Calculated properties

Al2C2NbTi3 in No. 156, neutral aluminum-site vacancy (next to 6 Al, 3 Nb and 3 Ti), 32-atom simulation cell, with respect to the elemental phases by LDA → energy of formation 3.39 eV
CNb in No. 216, (110) surface plane, 8.5 Å slab by PBEsol → surface energy σ 2.19 J/m2; vs experiment: CNb (Fm-3m): mean surface energy = 2.35 J/m²
MgZn5O6 in P3m1, neutral Zn vacancy (site 3 of 5), 36-atom cell by revPBE (remark: doubtful: the moment doesn't fit the electron count, so bands are partly filled on this k-mesh) → calculated maximum bandgap in the neighbourhood of the Fermi energy 1.056 eV, calculated occupied-unoccupied gap 0.000 eV
CrFeO3 in R-3, neutral Cr vacancy, 40-atom cell, from the pure elements by r²SCAN (remark: doubtful) → energy of formation 6.81 eV
Al2InN6Sc3 in No. 99, neutral nitrogen self-interstitial, 48-atom supercell by r2SCAN0 → calculated occupied-unoccupied gap 0.000 eV
cubic P2Si, antimony-for-silicon substitution, 1/8 substitution by r²SCAN (remark: doubtful: it includes the strain energy of another functional's geometry) → substitution energy E_sub 1.59 eV
LiMg2Sn in No. 8, (010) surface plane, 8.1 Å slab by PBEsol → density of states N(E) averaged over approximately EF ± 0.2 eV 0.217 states/eV per atom
SrCu2Sb2 in P4/nmm, (100) surface, 9.0 Å film by PBEsol → electron work function 4.06 eV
Na2BrCl in P4/mmm, neutral Li interstitial, 32-atom cell by PBEsol → max. displacement of host atoms 0.472 Å
AlHfZr in No. 46, tungsten-for-zirconium substitution, 25% W substitution by r²SCAN → density of states N(E) averaged over approximately EF ± 0.4 eV 0.671 states/eV per atom
O4S2Si2Sn in No. 1 by HSE06@PBE → calculated band gap Eg 3.23 eV
Br12Ir2MnTi in No. 5 by vdW-DF-cx (remark: doubtful) → electron effective mass m* 2.65 m_0
AsSSe2Tl3 in No. 8 by WC → calculated band gap Eg 0.62 eV
CoCu in No. 166, (11-20) surface plane, 7.4 Å slab by PBEsol → density of states N(E) averaged over approximately EF ± 0.2 eV 1.065 states/eV per atom, degree of spin polarisation around EF -65.84 %, maximum atom-resolved spin moment 1.792 μB
cubic AlAs, silicon-for-aluminum substitution, 1/16 substitution by PET-OMat-S (machine-learned potential) → substitution energy E_sub 1.27 eV
In2SSe, nanosheet by HSE06 → calculated band gap Eg 2.40 eV
Ge3NiPt5Si in No. 38, (010) surface plane, 6.9 Å slab by r²SCAN → density of states N(E) averaged over approximately EF ± 0.2 eV 0.446 states/eV per atom
MgO2Zn in No. 156, neutral oxygen-site vacancy (next to 4 Mg), 32-atom simulation cell, with respect to the elemental phases by PBE (remark: doubtful: it includes the strain energy of another functional's geometry) → energy of formation 5.83 eV
NbO10Ta3 in No. 8, sulfur-for-oxygen substitution (site 7 of 8), 1/20 substitution by PBE0@PBE → calculated maximum bandgap in the neighbourhood of the Fermi energy 4.287 eV, calculated occupied-unoccupied gap 4.287 eV
Al4Ga2S3Se3, nanosheet by PBE → electron affinity (EA) 3.87 eV
Sn4P4IBr3 in P1 by PBE0@PBE → calculated band gap Eg 1.56 eV
CrN2Ta in No. 8, (010) surface plane, 6.2 Å slab by PBEsol (remark: not the ground state) → net spin moment 0.18 μB per atom
Al2LiRh in No. 225, (110) surface plane, 8.5 Å slab by PBE → calculated band gap Eg 0.00 eV
t-Bi2Pt by MS2 → density of states N(E) averaged over approximately EF ± 0.4 eV 0.407 states/eV per atom